DFT results

[r2SCAN meta-GGA] CoLaPdTi₂ in I4mm, No. 107: cell volume per atom = 19 Å³/atom
[r2SCAN meta-GGA] NbCo5 in Cmmm: cell volume per atom = 12 Å³/atom